Simulation summary

Rh4CuZnGa2 (space group P4/mmm, tetragonal), Pb_Ga center (site 2 of 2), sublattice concentration 1/8 by PET-OMAD-S (machine-learned potential) → energy of substitution 1.8 eV
Ba5TaN4F2 (space group Cm, monoclinic), S_N center (4-fold site), sublattice concentration 1/12 by BEEF-vdW (remark: doubtful: it includes the strain energy of another functional's geometry) → energy of substitution -0.6 eV
SrZn2P2 (space group P-3m1), Al substituting for Zn, 1 in 12 by AM05 (remark: doubtful: it includes the strain energy of another functional's geometry) → energy of substitution 0.2 eV
Ruddlesden–Popper Sr3Ti2O7 (space group I4/mmm, tetragonal), Sb_Ti center, sublattice concentration 1/8 by HSE06 (remark: doubtful: it includes the strain energy of another functional's geometry) → energy of substitution 7.0 eV
TaPtS2Se2 (space group P3m1, trigonal), Fe_Ta center, sublattice concentration 1/4 by r2SCAN (remark: doubtful: it includes the strain energy of another functional's geometry) → energy of substitution 2.1 eV
tetragonal Pt3Al (space group P4/mbm, tetragonal), Au_Pt center (site 2 of 3), sublattice concentration 1/24 by TM (remark: doubtful: it includes the strain energy of another functional's geometry) → energy of substitution 0.5 eV
Cs2Ca2PAs (space group P4mm, tetragonal), Na_Ca center, sublattice concentration 1/8 by r2SCAN → energy of substitution 2.3 eV
RuRh2Co2Al5 (space group Cm), Fe substituting for Al (next to 6 Al, 3 Co, 4 Rh and 1 Ru), 1 in 15 by r2SCAN → energy of substitution 1.5 eV